LDA gives Pt3PdGe4 (Pm) a DOS near E_F (about ±0.2 eV) of 0.267 states/eV per atom.